Simulation summary

## TlO3Cl (R3m), (11-20)-oriented surface, slab thickness = 6.0 Å
r2SCAN results
E_vac − E_VBM: 7.03 eV